DFT results

According to r2SCAN, trigonal Ca2MgAg3 intermetallic (P-3m1, no. 164) has a mean Bader basin volume V_Bader of Ca of 14.2 Å3, a mean Bader basin volume V_Bader of Mg of 8.8 Å3 and a mean Bader basin volume V_Bader of Ag of 33.2 Å3.